Simulation summary

Q: What does harmonic transition-state theory on optB88-vdW//rev-vdW-DF2 give for Rh(hexafluoroacetylacetonate)* → Rh* + hexafluoroacetylacetonate* on Rh(100) (hfac: hexafluoroacetylacetonate) (remark: the same calculation in rev-vdW-DF2 missed its lab check on barriers)?
A: The log10 of the reverse reaction rate per site in s⁻¹ at unit coverages and 300 °C is 8.8.

Q: What does harmonic transition-state theory on r²SCAN+rVV10//rev-vdW-DF2 give for the reaction Ir(MeCp)* + O* → Ir(cyclo[C(CH2)CHCHCHCH])* + OH* on Ir(100) (remark: the same calculation in rev-vdW-DF2 missed its lab check on barriers; an adsorbate's ring lies on the surface, and has nearly left its metal)?
A: The log10 of the reverse reaction rate per site in s⁻¹ at unit coverages and 300 °C is -0.8.

Task: estimate the harmonic transition-state theory on rev-vdW-DF2 result for the reaction Ti(CH3)Cp2* → TiCp2* + CH3* on Si/Ti-terminated Ti5Si3(0001) (remark: this method missed its lab check on barriers; the program warned about an electronic state).
Answer: log10 of the reverse reaction rate per site in s⁻¹ at unit coverages and 300 °C 0.6

Q: What does harmonic transition-state theory on RPBE//rev-vdW-DF2 give for the reaction SiH3CH3* → SiH2CH3* + H* on Ni/Si-terminated NiSi(111) precovered with 1.9 acac per nm² (1.54 nm² cell, acac: acetylacetonate)?
A: The log10 of the reverse reaction rate per site in s⁻¹ at unit coverages and 300 °C is 2.2 and the log₁₀ of the reaction probability per gas-surface collision at 300 °C, without blocking by the layer is -9.6.